Simulation summary

HSE06 ΔSCF on r2SCAN+rVV10 geometries gives an O atom (bonded to C, and to Cu of the surface; accepting an H bond from O) of intact adsorbed acetylacetone (enol) on bare Cu2O(111) (coverage 0.81 per nm²) (remark: not checked against measurements; another termination may be more stable; the surface is metastable, as it has a lower form; includes a rearrangement of the slab; less sure, as electrons probably drifted into a level that the hole pulls down) an O 1s binding energy minus that of O bonded to C in gaseous acetylacetone of 0.31 eV.
r2SCAN ΔSCF gives an O atom (of a hydroxyl; neighbours Ga at 2.02 Å (which has 5 O), In at 2.11 Å (5 O); H at 0.979 Å; 0.98 Å from the defect) at interstitial H (charge -1; as a hydroxyl; nearest metals Ga at 2.4 Å, Ga at 2.5 Å, In at 2.6 Å, Ga at 3.0 Å and Ga at 3.1 Å) in amorphous In-Ga oxide (In:Ga = 1:5) (remark: a learned potential made the glass; metals trap two of the electrons, and in HSE06 such forms are almost never as stable as charge +1; without the cell's charged background, about 0.2 eV higher per unit of positive charge) an oxygen 1s core-level binding energy minus its mean value in the film without defects of 0.48 eV.
PBEsol ΔSCF on r2SCAN+rVV10 geometries gives an O atom (bonded to C and Al, and to Ti of the surface) of intact adsorbed AlMe2(OiPr) on TiO<sub>2</sub>(101) (anatase, clean surface) (adsorbed at a surface density of 0.86 × 10¹⁴ per cm²) (remark: not checked against measurements) an O 1s binding energy shift relative to O bonded to C and Al in gas-phase AlMe2(OiPr) of -0.06 eV.
PBEsol ΔSCF on HSE06 geometries predicts that an O atom (bonded to 2 Si at 1.62 to 1.68 Å with an angle of 132°; 3.5 Å from the defect's centre; 0.8 Å into the amorphous SiO2 from the Si/SiO2 interface at the channel's upper face) at a Si dangling bond (backed by three Si) (charge -1; 0.2 Å into the Si from the Si/SiO2 interface at the channel's upper face) in a stack of Al<sub>2</sub>O<sub>3</sub>/SiO<sub>2</sub>/Si(001) (remark: atoms' shifts narrowly missed their lab check; one small model of the interface) has a ΔE<sub>B</sub>(O 1s) relative to the same atom in the defect-free system of -0.50 eV, a ΔE<sub>B</sub>^initial(O 1s) vs. the same atom without the defect of -0.49 eV and a final-state component of the O 1s CLS vs. the same atom in the defect-free cell of -0.01 eV.
LAK ΔSCF on r2SCAN geometries predicts that an O atom (neighbours In at 2.08 Å (which has 5 O), In at 2.14 Å (5 O), In at 2.17 Å (5 O); 3.99 Å from the defect) at interstitial H (charge -1; as H on metal; nearest metals In at 1.9 Å, In at 2.0 Å, Zn at 2.7 Å, In at 2.9 Å and In at 3.5 Å) in amorphous In-Zn-O with In:Zn = 5:1 (remark: not checked against measurements; a learned potential made the glass; usually not the lowest form at this charge; includes a lasting rearrangement of the glass; without the cell's charged background, about 0.2 eV higher per unit of positive charge) has an oxygen 1s core-level binding energy minus its mean value in the film without defects of -0.34 eV.
HSE06 ΔSCF on r2SCAN+rVV10 geometries predicts that an O atom (in CHO2; bonded to C; accepting 2 H bonds from O) of reacted HCOOH (split into CHO2 (on Zn) and H (on O)) on hydroxylated wurtzite ZnO(10-10) slab with surface densities of 3.0 terminal OH, 3.0 bridging OH and 3.0 H<sub>2</sub>O per nm² (adsorbed at a surface density of 0.75 × 10¹⁴ per cm²) (remark: not checked against measurements; other products may be lower) has an O 1s XPS chemical shift referenced to the O atom bonded to C in the free HCOOH molecule of -2.24 eV.
r2SCAN ΔSCF on HSE06 geometries predicts that an O atom (bonded to 3 Al at 1.79 to 1.89 Å; 2.8 Å from the defect's centre; 2.6 Å into the amorphous Al2O3 from the interface) at an O vacancy (charge 0; 0.8 Å into the amorphous Al2O3 from the interface) in a stack of Al<sub>2</sub>O<sub>3</sub>/In<sub>0.5</sub>Ga<sub>0.5</sub>As(001) stack (cation-terminated substrate) (remark: atoms' shifts narrowly missed their lab check; one small model of the interface; the alloy is an ordered stand-in; atoms move off their sites) has an O 1s XPS peak shift toward higher binding energy from the average position inside the amorphous Al<sub>2</sub>O<sub>3</sub> before the defect is introduced of 0.17 eV.
LAK ΔSCF on r2SCAN geometries predicts that an O atom (of a hydroxyl; neighbours Zn at 2.09 Å (which has 3 O), In at 2.33 Å (6 O), In at 2.35 Å (6 O); H at 0.982 Å; 0.98 Å from the defect) at interstitial H (charge -1; as a hydroxyl; nearest metals Zn at 2.4 Å, Zn at 2.6 Å, In at 2.7 Å, In at 2.8 Å and In at 2.8 Å) in amorphous In-Zn oxide (In:Zn = 2:1) (remark: a learned potential made the glass; it may ionize in a larger cell; metals trap two of the electrons, and in HSE06 such forms are almost never as stable as charge +1; without the cell's charged background, about 0.2 eV higher per unit of positive charge) has an oxygen 1s core-level binding energy minus its mean value in the film without defects of 1.68 eV.